DFT results

Calculations on Th4CmO10 (I4/mmm) with r2SCAN meta-GGA yield an effective mass of electrons of 4.40 mₑ.
Calculations on RbAcMo<sub>2</sub>O<sub>7</sub> (P4/mmm) with HSE06 hybrid DFT yield a calculated energy gap of 1.76 eV.
With r2SCAN meta-GGA, we obtain for Sb<sub>4</sub>O<sub>7</sub> (P-1) an elastic constant C<sub>11</sub> of 103 GPa, an elastic constant C<sub>12</sub> of 20.3 GPa, an elastic constant C<sub>13</sub> of 30.4 GPa, an elastic constant C<sub>22</sub> of 96.8 GPa, an elastic constant C<sub>23</sub> of 34.2 GPa and an elastic constant C<sub>33</sub> of 147 GPa.
Calculations on La12GeSi6 (Im-3) with r2SCAN meta-GGA yield a R(450 nm) of 49 %, a R(550 nm) of 56 %, a R(633 nm) of 57 % and a R(650 nm) of 57 %.
With r2SCAN meta-GGA, we obtain for La<sub>2</sub>PdCu<sub>6</sub>Al<sub>3</sub> (P2/m) a shortest Cu–Cu bond length of 2.51 Å, a shortest Cu–Al bond length of 2.52 Å, a shortest Pd–Cu bond length of 2.67 Å and a shortest La–Cu bond length of 2.97 Å.
Calculations on UPdCu<sub>4</sub> (F-43m) with r2SCAN meta-GGA yield a formation enthalpy of -0.16 eV per atom.
Calculations on CaMg<sub>4</sub>Cu<sub>2</sub> (P4<sub>2</sub>/mnm) with r2SCAN meta-GGA yield a volume of 20.9 Å^3/atom.
Calculations on Rb<sub>2</sub>BaCr<sub>2</sub>O<sub>8</sub> (R-3m) with r2SCAN meta-GGA yield a 2p orbital population per O atom (occupied states) of 4.8 and a band center ε_2p − E<sub>VBM</sub> of occupied O states of -1.68 eV.
With r2SCAN meta-GGA, we obtain for Mn4Pd4Pt5 (I4/m) a volume of 14.9 Å^3/atom.
With r2SCAN meta-GGA, we obtain for Nb<sub>2</sub>PdGa (P4/mmm) a CIE L* of 80, an a* value of 4, a CIELAB b* (+ yellow, − blue) of 3 and a chroma (C*<sub>ab</sub>) of 5.
With r2SCAN meta-GGA, we obtain for Ti<sub>4</sub>SnSbN<sub>2</sub> (P-6m2) a maximum ρλ over the transport axes of 31.9 ×10⁻¹⁶ Ω m².
Calculations on CuAgAu<sub>2</sub> (I4/mmm) with r2SCAN meta-GGA yield a maximum ρλ over the transport axes of 9.26 ×10⁻¹⁶ Ω m².
With r2SCAN+rVV10, we obtain for FrCuNpTe<sub>3</sub> (Cmcm) an electric field gradient V<sub>zz</sub> at Fr of 11.9 ×10²¹ V/m², a Fr quadrupolar asymmetry parameter η<sub>Q</sub> of 0.74, an electric field gradient V<sub>zz</sub> at Cu of -0.67 ×10²¹ V/m², a Cu quadrupolar asymmetry parameter η<sub>Q</sub> of 0.02, a magnitude of e²qQ/h at the Cu site of 3.54 MHz and a highest zero-field quadrupole resonance frequency of the Cu nuclei of 1.77 MHz.
Calculations on Ca<sub>2</sub>Ni<sub>3</sub>ZnP<sub>4</sub> (P-4m2) with r2SCAN meta-GGA yield a magnitude of e²qQ/h at the Zn site of 0.556 MHz and a highest zero-field quadrupole resonance frequency of the Zn nuclei of 0.167 MHz.
With r2SCAN meta-GGA, we obtain for Rh<sub>3</sub>Al<sub>4</sub> (R-3m) a shortest Rh–Al bond length of 2.50 Å.
With r2SCAN+U, we obtain for Sr<sub>2</sub>CoRhO<sub>6</sub> (C2/m) a net magnetic moment μ of 0.60 Bohr magnetons per atom.
With r2SCAN+rVV10, we obtain for FrAcMnSe<sub>3</sub> (Cmcm) an average Bader volume per Fr atom of 44.7 Å³, an average Bader volume per Mn atom of 15.4 Å³, an average Bader volume per Ac atom of 25.7 Å³ and an average Bader volume per Se atom of 41.9 Å³.
With r2SCAN meta-GGA, we obtain for Sr2InAl (P4/mmm) an Al quadrupolar asymmetry parameter η<sub>Q</sub> of 0.00, a magnitude of e²qQ/h at the Al site of 0.731 MHz and a highest zero-field quadrupole resonance frequency of the Al nuclei of 0.219 MHz.
With r2SCAN meta-GGA, we obtain for ScMnRu<sub>2</sub> (P4/mmm) a maximum ρλ over the transport axes of 8.61 ×10⁻¹⁶ Ω m² and a degree of transport spin polarisation of -5 %.
With r2SCAN meta-GGA, we obtain for TiCu5Sn2 (P4/mmm) an imaginary dielectric function ε<sub>2</sub> (interband only) at 0.5 eV of 29, an imaginary dielectric function ε<sub>2</sub> (interband only) at 0.75 eV of 24, an imaginary dielectric function ε<sub>2</sub> (interband only) at 1 eV of 24, an imaginary dielectric function ε<sub>2</sub> (interband only) at 1.25 eV of 29, an imaginary dielectric function ε<sub>2</sub> (interband only) at 1.5 eV of 40 and an imaginary dielectric function ε<sub>2</sub> (interband only) at 2 eV of 26.
Calculations on Ba<sub>3</sub>Rh<sub>2</sub>Sn<sub>2</sub> (Pbcm) with r2SCAN meta-GGA yield an orbital-resolved DOS at E<sub>F</sub> for Ba 5d (eV⁻¹ per Ba atom) of 0.36, an orbital-resolved DOS at E<sub>F</sub> for Rh 4d (eV⁻¹ per Rh atom) of 0.54, an orbital-resolved DOS at E<sub>F</sub> for Sn 5s (eV⁻¹ per Sn atom) of 0.015 and an orbital-resolved DOS at E<sub>F</sub> for Sn 5p (eV⁻¹ per Sn atom) of 0.73.
With r2SCAN meta-GGA, we obtain for CeIrSn (P-62m) (remark: metallic, and in good metals electrons carry most of the heat) a bulk/shear modulus ratio of 2.34, a longitudinal acoustic velocity of 4.14 km s⁻¹, a shear sound velocity of 2.16 km s⁻¹, a Debye sound velocity v<sub>D</sub> of 2.41 km s⁻¹, a Debye temperature T<sub>D</sub> of 257 K and a minimum phonon thermal conductivity of 0.60 W/mK.
Calculations on cubic barium ruthenium trioxide with r2SCAN meta-GGA yield an average Bader charge of Ba of 1.59 e, an average Bader charge of Ru of 1.82 e and an average Bader charge of O of -1.14 e.
With r2SCAN meta-GGA, we obtain for Rb2SnH4 (P21/m) a hole effective mass along a direction 26° from [10−1] of 1.2 mₑ, a m<sub>h</sub>* (∥ b) of 1.6 mₑ and a hole effective mass along a direction 15° from [101] of 1.7 mₑ.
With r2SCAN meta-GGA, we obtain for PdGe<sub>14</sub>Si<sub>17</sub> (Pm) an electric field gradient V<sub>zz</sub> at Pd of 13.6 ×10²¹ V/m², a Pd quadrupolar asymmetry parameter η<sub>Q</sub> of 0.61, a magnitude of e²qQ/h at the Pd site of 216 MHz and a highest zero-field quadrupole resonance frequency of the Pd nuclei of 61.0 MHz.
With r2SCAN meta-GGA, we obtain for Bi<sub>2</sub>CrS<sub>4</sub> (C2/m) a calculated band gap including spin-orbit coupling of 0.00 eV.
With r2SCAN+U shifted to the HSE06 gap, we obtain for Sr2CoCmO6 (P-1) a refractive index n (λ → ∞) of 2.89, a high-frequency relative permittivity of 8.33, an optical constant n at 589 nm of 3.34, a double refraction at long wavelengths of 0.613, a 589 nm birefringence of 2.076 and a direct absorption onset at α = 1 μm⁻¹ of 1.36 eV.
With r2SCAN+rVV10, we obtain for Se<sub>2</sub>S (P2<sub>1</sub>) a VB1–VB2 splitting of 0.10 eV.
Calculations on Pt<sub>7</sub>Ga<sub>2</sub>Sn (I4/mmm) with r2SCAN meta-GGA yield a volume-normalized absorption cross section of a small nanosphere in water (400–700 nm) of 14 μm²/μm³ and a volume-normalized absorption cross section of a small nanosphere in water (700–1350 nm) of 3.3 μm²/μm³.
Calculations on Ba<sub>2</sub>CeTaO<sub>6</sub> (C2/m) with r2SCAN+U yield a shear modulus μ of 46.6 GPa, a Young modulus of 125 GPa, a transverse contraction ratio of 0.34, a mass density of 7.19 g/cm^3, a bulk modulus of 134 GPa and an elastic anisotropy index Aᵁ of 0.86.
Calculations on Tl3HoSc2Te6 (C2/m) with r2SCAN+rVV10 yield a volume of 32.0 Å^3/atom.
With r2SCAN meta-GGA, we obtain for Rb2BeO2 (C2/m) a VB1–VB2 splitting of 0.06 eV.